With r²SCAN+rVV10//rev-vdW-DF2, we obtain for Mo5Si3 (110) in I4/mcm (outer planes as cut: Si/Mo2/Si2/Mo2 at depths of 0.0/0.1/1.1/2.1 Å, axes: 9.7 × 9.7 × 4.9 Å) (remark: not checked against measurements) a WF of 4.58 eV.